DFT results

formula, space group, system, theory, result
dihafnium silicide, I4/mcm, -, OFR2, density of states within about 0.2 eV of the Fermi level 0.382 states/eV per atom
Ca3HfTiO7, I4mm, at 12 GPa, DD-PBE0, calculated band gap 3.7 eV
ThCr2Si2-type BaRh2As2, -, +1% uniaxial strain along [001], PBEsol, volume 21 Å³ per atom
CoNi2Sn, P4/mmm, -, PET-OMat-S (machine-learned potential), formation energy -0.1 eV per atom
SrAsH, R3m, -1.5% biaxial strain in the (0001) plane, B1WC, calculated smallest direct gap 2.403 eV; median energy of the optical transitions 5.354 eV
Hf3Ta2Co2, C2/m, -, PBEsol, calculated band gap 0.0 eV
Nb2ReS4Se2, P3m1, -, rVV10, calculated band gap 0.0 eV
CsSrH3, Pm-3m, +2% uniaxial strain along [001], PBEsol, lowest optical phonon at the zone centre (negative if imaginary) 60.79 cm⁻¹; mean electronic relative permittivity 3.422; long-wavelength refractive index (mean over directions) 1.850; birefringence (extraordinary less ordinary index) 0.003